First-principles data

Al4 Co5 Ni1 Ti2 (I4/mmm), +1% uniaxial strain along [001] by OFR2 → density of states within about 0.4 eV of the Fermi level 0.701 states/eV per atom
Ba3 Hf1 Nb2 O9 (P-3m1) by SCAN → density of states within about 0.4 eV of the Fermi level 0.244 states/eV per atom
C2 Hf3 Sb1 (P6_3/mmc) by HSE06 → density of states within about 0.4 eV of the Fermi level 0.273 states/eV per atom
Cu2 Fe1 (Fmmm), -0.75% biaxial strain in the (001) plane by r2SCAN (remark: not the ground state) → density of states within about 0.4 eV of the Fermi level 0.762 states/eV per atom, largest spin moment on one atom 2.690 μB